1. S solute at the Σ5(310)[001] STGB in fcc Cu, A = 0.81 nm² per solute: RPBE (remark: the same calculation in r2SCAN missed its lab check) E_seg at the most favorable segregation site, relative to a substitutional site in bulk Cu (negative if bound) -0.85 eV
2. β-phase Ga2O3 (C2/m) at a doping level of 1.6×10²¹ cm⁻³ (Ti substituting for 4.17% of the Ga atoms), neutral dopants periodically arranged on Cs sites with 6-fold oxygen coordination, undoped lattice constants from r2SCAN, SOC omitted: DFT (r2SCAN) (remark: not checked against measurements; dopant states pin the Fermi level, so the carrier count is an estimate) εF − εc 0.264 eV
3. RuAl [Pm-3m], ruthenium self-interstitial (Ru_i): RPBE (remark: the same calculation in r2SCAN missed its lab check on diffusion in compounds; uses lower magnetic states in which it wasn't relaxed) migration barrier 0.09 eV, Ea of diffusion including the defect formation energy, stoichiometric compound at 300 °C 5.09 eV
4. a-InGaZnO4 model prepared by cooling at 3 K/ps, Ga atom (bonded to 5 O; 3.70 Å from the defect) at an O vacancy holding one H (charge +1; as H on metal; the missing O was bonded to 2 Ga and 1 Zn; nearest metals Ga at 1.8 Å, Ga at 2.0 Å, Zn at 2.7 Å, Zn at 2.9 Å and Zn at 3.2 Å): LAK on r²SCAN geometries (remark: such values missed their lab check; a learned potential made the glass) ⁷¹Ga quadrupole coupling C_Q (eQV_zz/h) 18.0 MHz
5. polar orthorhombic (Pca21) HfO2 with Zr on 50% of the cation sites, zero stress, one Hf16Zr16O64 special quasirandom structure (SQS): r²SCAN+rVV10 (remark: not checked against measurements) ⟨ε∞⟩ 4.90
6. gas-phase dissociative ionization e⁻ + Nb(NMe2) → Nb⁺ + NMe2 + 2 e⁻: ωB97M-V//ωB97X-D3(BJ) (remark: not checked against measurements; unsure, as CCSD(T) disagrees; an atom's spin-orbit lowering may be too small) minimum energy thermochemically required for the reaction at 0 K 9.93 eV
7. gas-phase dissociation VEtCl3 → VEtCl2 + Cl: ωB97M-V//ωB97X-D3(BJ) (remark: not checked against measurements) BDE(0 K) 3.17 eV
8. Te-doped orthorhombic Pbcn Hf0.5Zr0.5O2 with 6.25% of cation sites doped, zero stress, one Hf15Zr15Te2O64 special quasirandom structure (SQS): HSE06 on r²SCAN+rVV10 geometries (remark: not checked against measurements) energy referenced to the polar Pca21 structure 31.6 meV per formula unit
9. unimolecular decomposition of NbFCl3(g) to NbFCl2(g) and Cl(g): CCSD(T)//ωB97X-D3(BJ) (remark: not checked against measurements) BDE(0 K) 4.02 eV
10. TaSi2 [P6_222], off-center F on Ta's site: r²SCAN + defect scattering theory (remark: not checked against measurements) Δρ0,avg/c in the dilute limit 77.5 μΩ cm per at.%, residual resistivity increase per at.% of defects along [100], dilute limit 90.9 μΩ cm per at.%, specific residual resistivity along the c axis (dilute limit) 50.8 μΩ cm per at.%
11. a Si dangling bond (backed by three O) near the interface of SiO2 on Si0.75Ge0.25(110) strained to Si, 4.3 Å into the amorphous SiO2 from interface 2, total charge 0, reaction: Si• + H2 → Si-H + H: LC-ωPBE (remark: one path at one site in one model; the products have a lower arrangement; the same calculation in HSE06 missed its lab check) energy change from the isolated neutral dangling bond and gaseous H2 to the final state 0.48 eV
12. polar orthorhombic (Pca21) Hf0.5Zr0.5O2 with Al on 12.5% of the cation sites and compensating vacancies on 3.12% of the O sites, (001) film at 0% biaxial strain, one quasi-random Hf14Zr14Al4O62 cell: r²SCAN+rVV10 (remark: a more distorted form of the stress-free polar phase is lower) Z*(Al), mean 3.33 e, Z*(Hf), mean 5.15 e, Z*(Zr), mean 5.24 e, Z*(O), mean -2.56 e
13. single B-for-Ni substitution 3.3 Å under the mixed Ni–Si termination of NiSi(010), lattice parameters b < a < c: BEEF-vdW on rescaled rev-vdW-DF2 geometries (remark: the same calculation in rev-vdW-DF2 missed its lab check on pure metals; metastable, as the impurity lies lower away from the site) substitution energy of B for Ni (B referenced to gas-phase BH3 minus 3/2 H2, Ni to ferromagnetic bulk Ni) 1.84 eV, segregation energy relative to the equivalent site 5.0 Å below the surface (negative if this site is favored) -0.11 eV
14. amorphous In-Ga-Zn oxide (In:Ga:Zn = 3:1:2), O atom (bonded to 2 In and 2 Zn; 2.64 Å from the defect) at an O vacancy (charge +2; the missing O was bonded to 3 In and 1 Zn; nearest metals Zn at 1.9 Å, In at 2.3 Å, In at 2.4 Å, In at 2.6 Å and In at 3.4 Å): LAK on r²SCAN geometries (remark: such values missed their lab check; a learned potential made the glass; includes a lasting rearrangement of the glass) ¹⁷O NMR quadrupolar coupling parameter C_Q -2.92 MHz
15. Ru(0001) (clean surface), reaction Hf(NO3)4 → HfN4O12* (with its ring open) at a full inhibitor layer of bis(dimethylamino)dimethylsilane (bound by SiMe2(NMe2)2 → SiC6H17N2* + ½ H2; 1.9 per nm²), less one molecule per cell,, simulation cell cross-section 1.57 nm²: r²SCAN+rVV10 (remark: not checked against measurements; other bonds change too) ΔEr for forming the adsorbed products from the non-interacting reactants -7.09 eV
16. zinc-blende AlAs [F-43m], interstitial Ni: hybrid DFT (HSE06) (remark: a lower state may be missing; this method missed its lab check on levels) emission bandwidth at room temperature for electron capture by a center of charge +1 0.34 eV
17. WC [P-6m2], O trapped at a vacancy of C: RPBE on rescaled r²SCAN geometries (remark: not checked against measurements) log₁₀(N_vac/N_host) for a trapped O fraction of 0.5 at T = 100 °C -84.9, log₁₀(N_vac/N_host) for a trapped O fraction of 0.5 at T = 400 °C -47.4, log₁₀(N_vac/N_host) for a trapped O fraction of 0.5 at T = 800 °C -30.0
18. Rh [Fm-3m], Nb on Rh's site at the intrinsic stacking fault on (111): DFT (r2SCAN) (remark: this method missed its lab check) change in fault energy per 1% of sites, estimated for a dilute random solid solution -17.5 mJ/m²
19. amorphous indium-zinc oxide (2:1 In:Zn), O atom (bonded to 3 In and 1 Zn at 1.98 to 2.22 Å), defect-free, melt-quenched sample 2: LAK on r²SCAN geometries (remark: such values missed their lab check; a learned potential made the glass) ¹⁷O NMR quadrupolar coupling parameter C_Q -1.63 MHz
20. gaseous AlMe2(iPr), name: isopropyldimethylaluminium: binary-encounter-Bethe (BEB) theory on Hartree-Fock orbitals with an ωB97M-V threshold (remark: not checked against measurements) Maxwellian-averaged ionization rate coefficient at an electron temperature of 2 eV 4.5e-16 m³/s, Maxwellian-averaged ionization rate coefficient at an electron temperature of 3 eV 3.5e-15 m³/s, Maxwellian-averaged ionization rate coefficient at an electron temperature of 5 eV 2.3e-14 m³/s, Maxwellian-averaged ionization rate coefficient at an electron temperature of 10 eV 1.2e-13 m³/s
21. e + AlH2(NH3) → NH3 + AlH2+ + 2e (dissociative ionization, gas phase): ωB97M-V//ωB97X-D3(BJ) (remark: not checked against measurements) minimum energy thermochemically required for the reaction at 0 K 7.89 eV
22. non-crystalline Al2O3 with 7.2 surface OH groups per square nanometer, WCl5 adsorbed on a full inhibitor layer of aniline (bound by aniline + OH* → C6H6N* + H2O; 4.5 per nm²), less one molecule per cell,, A = 1.11 nm², P = 10 Pa: transition-state theory on optB88-vdW//r²SCAN+rVV10 (remark: not checked against measurements; one patch of a glass that a learned potential made; the slab has a lower form; with estimated vibrations) log10 θeq of the intact molecule at 400 °C, neglecting reactions -7.6
23. Ti3SiC2 [P6_3/mmc], after r2SCAN structural relaxation: hybrid DFT (HSE06) product of bulk resistivity and electron mean free path for current along a, with constant mean free path 15.3 ×10⁻¹⁶ Ω m², resistivity–mean free path product for transport along c, constant-λ approximation 14.1 ×10⁻¹⁶ Ω m², product of bulk resistivity and electron mean free path ρ0λ (constant λ, conductivity averaged over directions) 14.9 ×10⁻¹⁶ Ω m²
24. amorphous indium-zinc oxide (1:5 In:Zn), O atom (bonded to 1 In and 3 Zn; 3.71 Å from the defect) at an O vacancy (charge 0; the missing O was bonded to 3 In; nearest metals In at 1.8 Å, In at 1.9 Å, In at 2.3 Å, Zn at 3.1 Å and Zn at 3.2 Å): DFT (r2SCAN) (remark: not checked against measurements; a learned potential made the glass; with the core hole its sign may differ) initial-state chemical shift of the O 1s binding energy from its mean in the defect-free film -0.04 eV, O 1s BE shift (initial state only, same atom, defective minus pristine) -0.12 eV